DFT results

Within r2SCAN+rVV10, a free-standing (-111) film of 6 cation layers cut from monoclinic (P21/c) ZrO2 (bare, doped with 1 La for Zr and 1 F for O per 44 Å² cell, dopants in the middle layers) (remark: not checked against measurements) is found to have a mean CN_eff(La) of 6.8, an avg. bond length (La) of 2.355 angstrom, an average Bader charge of La of 2.16 e, an average cation coordination of F of 3, an avg. bond length (F) of 2.250 angstrom and an average Bader charge of F of -0.80 e.